First-principles data

Compound, Case, Theory, Remark, Energy of the transition state with respect to the separated reactants (free molecule and glass) [eV], Activation barrier ΔE‡ referenced to the molecule's most stable precursor state at the bond [eV]
amorphous SiO2 with one OH group to six Si (modelled as Si36O75H6), "reaction Si-O + CH3OH → Si-OCH3 + H-O of one molecule with one Si-O bond, at one 1.62 Å bond picked as typical, with the attacked Si bonded to 4 O, and the leaving O to 2 Si at an angle of 128° to the bond", PBE0-D3(BJ) on r2SCAN+rVV10 geometries, "barely checked against measurements; the glass is a bond-switching model; probably about 0.2 eV too low, to judge by coupled cluster on molecules; the highest of 2 saddles; a higher saddle may lie on the way", 1.64, 1.69
"borosilicate glass (Si30B8O72 model, Si:B = 15:4)", "reaction Si-O + HCl → Si-Cl + H-O of one molecule with one Si-O bond, at one 1.62 Å bond picked for a low transition state, with the attacked Si bonded to 4 O, and the leaving O to 1 B and 1 Si at an angle of 136° to the bond", r2SCAN on r2SCAN+rVV10 geometries, "barely checked against measurements; the glass is a bond-switching model; probably about 0.2 eV too low, to judge by coupled cluster on molecules", 1.01, 1.09